r2SCAN-D4/SMD//B3LYP-D4 predicts that the aqueous cleavage of the Si-O bond of Si(OH)3-OB(OH)2 (a cluster model of borosilicate glass) by HF2⁻ with NH4⁺ (3 further explicit waters, etchant at 1 mol/L, its parts already together, associative path) (remark: this method missed its lab check) has a Gibbs energy of the reactant complex relative to the separated reactants (25 °C) of -2.5 kJ/mol, a Gibbs energy of the first transition state relative to the separated reactants (Si-F forms, 25 °C) of 35.4 kJ/mol, a Gibbs energy of the first intermediate relative to the separated reactants (adduct, 25 °C) of 13.6 kJ/mol, a Gibbs energy of the second transition state relative to the separated reactants (2 H transfers, 25 °C) of 24.2 kJ/mol, a Gibbs energy of the second intermediate relative to the separated reactants (adduct, 25 °C) of 20.8 kJ/mol and a Gibbs energy of the third transition state relative to the separated reactants (Si-O breaks, 25 °C) of 25.0 kJ/mol. RPBE on rescaled r2SCAN geometries gives a free-standing (001) nanofilm (thickness 3.14 nm) of orthorhombic IrSi (iridium monosilicide) [Pnma, no. 62] (40 atomic layers, both faces Si-terminated and cut 0.89 Å above the next Ir layer) (remark: not checked against measurements) an excess energy over the bulk crystal (0 K) of 0.113 eV/atom and an excess energy per nominal surface area (0 K) of 1.98 J/m². LC-ωPBE-D3(BJ)/SMD//B3LYP-D4 gives the aqueous oxidation of the In-Sb bond of InCl2(H2O)-SbH2 (a cluster model of InSb) by Br2 (3 further explicit waters, etchant at 1 mol/L, an alternative to the lowest path found, one-step oxidation) (remark: this method missed its lab check; the metal has fewer neighbors than in many solids, so may react far more easily than its film; the metal may hold too few waters; ωB97M-V's barriers on metals are below measured ones) a Gibbs energy barrier at 25 °C (largest rise from the reactants or any minimum reached first) of 36.7 kJ/mol. HSE06-D3(BJ)//r2SCAN+rVV10 predicts that the reaction N-SiH2(NHtBu)* + H → N-SiH(NHtBu)* + H2 (hydrogen abstraction by a radical; following N-H* + SiH2(NHtBu)2 → N-SiH2(NHtBu)* + tBuNH2; the grafted Si is bonded to one NH of the surface) on NH2/NH-terminated β-Si3N4(0001) (6.0 and 6.0 nm⁻², respectively) (1.50 nm² cell) (remark: not checked against measurements) has a reaction energy (from the separated reactants to the separated products) of -0.53 eV, a reaction energy (from the separated reactants to the separated products, at the best site found) of -0.61 eV, a reaction energy (from the separated reactants to the adsorbed products, before desorption) of -0.60 eV and a desorption energy of the gaseous product of 0.07 eV. DFT (r2SCAN) predicts that an O atom (bonded to 2 Ga and 1 Zn; 3.88 Å from the defect) at interstitial H (charge -1; as a hydroxyl; nearest metals Ga at 2.3 Å, Ga at 2.4 Å, Ga at 2.6 Å, Zn at 2.7 Å and Ga at 3.1 Å) in amorphous Ga-Zn oxide (Ga:Zn = 5:1) (remark: such values missed their lab check; a learned potential made the glass; metals trap two of the electrons) has a quadrupole coupling C_Q of ¹⁷O of 5.83 MHz and a field-gradient asymmetry η of 0.16. HSE06 on r2SCAN geometries predicts that a Ga atom (bonded to 4 O at 1.79 to 1.87 Å) in non-crystalline In–Ga–Zn oxide with [In]:[Ga]:[Zn] = 3:1:1 (defect-free, quenched sample 8) (remark: such values missed their lab check; a learned potential made the glass) has a quadrupole coupling C_Q of ⁷¹Ga of 13.3 MHz. hybrid DFT (HSE06) predicts that Cd on Si's site in 4H-SiC [P63mc] (4H polytype, charge 0, spin 1, on the hexagonal site of Si, about Cs symmetry, nucleus: C with 4 Si at 1.88 to 1.89 Å, 2.89 Å from the atom with the most spin) has an isotropic ¹³C hyperfine coupling a of 6.87 MHz, an axial ¹³C hyperfine coupling b (A∥ = a + 2b) of 2.65 MHz, a net spin on the atom (in its Voronoi cell) of 0.047 electrons, a net s spin on the atom (in its PAW sphere) of 0.003 electrons and a net p spin on the atom (in its PAW sphere) of 0.028 electrons. DFT (LDA) predicts that polar orthorhombic (Pca21) ZrO2 with Y on 6.25% of the cation sites and H on 3.12% of the anion sites (stress-free, one quasi-random Zr30Y2O62H2 cell, uniform polarization reversal with the polar and spacer layers swapping roles) (remark: not checked against measurements) has an energy of the reversed state relative to the start, with the dopants left in place of 24.9 meV per formula unit and a spontaneous polarization (half the charge switched along c) of 53.3 μC/cm². DFT (r2SCAN) predicts that an O atom (bonded to 2 In, 1 Ga and 1 Zn; 3.45 Å from the defect) at interstitial H (charge +1; as a hydroxyl; nearest metals In at 2.5 Å, Ga at 2.5 Å, In at 2.6 Å, In at 2.7 Å and Zn at 2.8 Å) in non-crystalline In–Ga–Zn oxide with [In]:[Ga]:[Zn] = 3:1:2 (remark: not checked against measurements; a learned potential made the glass; without the cell's charged background, about 0.2 eV higher per unit of positive charge; with the core hole its sign may differ) has an initial-state O 1s binding-energy shift (relative to its element's mean in the defect-free film) of 0.54 eV and an initial-state O 1s binding-energy shift (relative to the same atom without the defect) of 0.17 eV. PBEsol on r2SCAN geometries gives Ga_Ir in a-Ir45Ta55 (mean over sites) (remark: not checked against measurements; a learned potential made the glass; only 2 sites gave a value; sites were chosen for an easy hop of the host's atom) a binding energy to a neighbouring Ir vacancy (positive if they attract) of -0.11 eV and a barrier to hop into a neighbouring Ir vacancy of 0.80 eV. PBE0-D3(BJ) on r2SCAN+rVV10 geometries predicts that the reaction Nb-O + NH3 → Nb-NH2 + H-O of one molecule with one Nb-O bond in Nb2O5 in non-crystalline form (mean over 3 typical bonds) (remark: barely checked against measurements; a learned potential made the glass; probably about 0.2 eV too low, to judge by coupled cluster on molecules; the search is unsure in glasses with a metal; at some sites the attacked bond doesn't fully break) has a transition-state energy (relative to the free gas and the empty glass) of 1.53 eV. r2SCAN+rVV10 predicts that the reaction La-O + CH3OH → La-OCH3 + H-O of one molecule with one La-O bond in La2Si2O7 in non-crystalline form (at one 2.64 Å bond picked as typical, with the attacked La bonded to 8 O, and the leaving O to 1 Si and 3 La at angles of 94°, 98° and 113° to the bond, with the molecule beside it, before it reacts) (remark: a learned potential made the glass; other bonds change too) has a Bader charge of the attacked La of 2.23 e, a Bader charge of the leaving O of -1.56 e, a Bader charge of the molecule's O of -1.26 e and a Bader charge of the transferred H of 0.64 e. RPBE//r2SCAN+rVV10 gives the reaction Si-H* + Cu(hfac)2 → Si-Cu(hfac)* + Hhfac (ligand exchange on a hydrogen-ended surface) on Si(100)-(2×1), with one H on each dimer atom (1.18 nm² cell) (remark: not checked against measurements; crowded by its periodic images) an activation barrier (from the adsorbed state) of 1.20 eV, a transition-state energy (relative to the separated reactants) of 1.81 eV and a reverse barrier (from the adsorbed products) of 0.87 eV. r2SCAN+rVV10 on rev-vdW-DF2 geometries gives an ordered monolayer of the phosphonic acid C10H6F17O3P (R-PO(OH)2 → RPO3H* + ½ H2, R = 1H,1H,2H,2H-perfluorodecyl) on Ir(111) (clean surface) (2.24 molecules per nm², 1 per cell) (remark: not checked against measurements) a work function of the uncoated surface of 5.64 eV. DFT-PBEsol gives rock salt ZnO with Na on 8.33% of the cation sites and Al on 8.33% of the cation sites (stress-free, one quasi-random Zn40Na4Al4O48 cell) (remark: not checked against measurements) a lattice constant a of 4.264 Å. B3LYP-D4/C-PCM predicts that the aqueous etch step in which the Si-O bond of the Ti-silicate cluster SiF3-OTi(OH)3 is acid-hydrolyzed with H3O⁺ (3 further explicit waters, etchant at 1 mol/L, associative path) (remark: this method missed its lab check; the metal has fewer neighbors than in many solids, so may react far more easily than its film; the metal may hold too few waters; forms with a further bridge, which can be much lower, were left out) has a Gibbs energy rise at 25 °C (between the two points that set ωB97M-V's barrier) of 41.1 kJ/mol. transition-state theory on r2SCAN+rVV10 predicts that a single tungsten adatom on Mo(110) whose surface layer is a quarter Ru (remark: not checked against measurements; the added element's arrangement is assumed; the prefactor is assumed, and may be tenfold off) has a rate per path of exchange with a surface atom (25 °C) of 2.1e-17 s⁻¹, a rate per path of exchange with a surface atom (100 °C) of 1.4e-11 s⁻¹, a rate per path of exchange with a surface atom (250 °C) of 6.4e-05 s⁻¹ and a rate per path of exchange with a surface atom (400 °C) of 0.31 s⁻¹. PW6B95-D3(BJ)//ωB97X-D3(BJ) gives the gas-phase abstraction Si(OCH3)4 + NH2 → Si(OCH2)(OCH3)3 + NH3 (remark: the same calculation in ωB97M-V missed its lab check on activation energies) an activation enthalpy at 298 K (from separated reactants, doublet path) of 14.0 kJ/mol. rev-vdW-DF2 predicts that an ordered monolayer of the thiol C18H38S (R-SH → RS* + H*, R = octadecyl, H* on a surface anion) on unmodified ZrO2(001) in the monoclinic phase (2.48 molecules per nm², 2 per cell) (remark: not checked against measurements; the surface may rebuild to a lower form; includes a rearrangement of the surface) has a reaction energy per molecule (from the uncoated surface and the gas, negative if favourable) of -2.86 eV and a reaction energy per area (from the uncoated surface and the gas, negative if favourable) of -7.1 eV/nm². TASK gives defect complex of an oxygen vacancy and an added sulfur atom near the a-La2O3/a-SiO2 heterointerface (0.5 Å into the amorphous La2O3 from interface 1) (remark: one site in one model; the glass itself may hold the carrier; includes a wider rearrangement of the stack; the same calculation in HSE06 missed its lab check) a transition level above valence band of amorphous La2O3 (+2/0) of 0.85 eV. PBEsol ΔSCF on r2SCAN+rVV10 geometries gives a C atom (in C8H13Pt; bonded to H, 2 C and Pt, and to Ta of the surface) of reacted Pt(MeCp)Me3 (split into C8H13Pt (on Ta) and CH3 (on Ta)) on adsorbate-free Ta (110) facet (coverage 0.81 per nm²) (remark: its lab check passed, but had no case like this; other products may be lower) a core-level C 1s binding energy (from the Fermi level, calibrated to one measured line) of 284.47 eV. r2SCAN+rVV10//rev-vdW-DF2 gives SiH3CH3* → SiH2CH3* + H* on Cl-precovered, Si-terminated tetragonal WSi2(112) (8.0 Cl/nm²) (1.24 nm² cell) (remark: the same calculation in rev-vdW-DF2 missed its lab check on clean surfaces' barriers; the surface itself rearranges; the layer rearranges into a lower form than its reference; the layer has a lower arrangement that the search missed; counts from the reactant's rearranged layer; the top may be too high, as its layer is in a higher form than the reactant's; may include a further rebuilding of the surface) an activation barrier from the adsorbed reactant of 1.81 eV. rev-vdW-DF2 gives inward diffusion of H at the ferromagnetic Co(0001) surface (the most weakly bound atom of an adsorbed layer of 10.5 H atoms/nm² (5 per cell), with the others left on the surface, from its most stable site up to 2.15 Å deep to that 2.15 to 4.3 Å deep) (remark: not checked against measurements) an overall barrier (without zero-point energy) of 0.58 eV, a zero-point correction to the barrier of 0.01 eV and a rate prefactor (300 °C) of 9.6e+12 s⁻¹. DFT (r2SCAN) predicts that Rh on Y's site in rhombohedral YOF [R-3m] has a distance from the Rh atom to its nearest neighbour, O (charge -4) of 2.06 Å and a displacement of the Rh atom from the lattice site (charge -4) of 1.20 Å.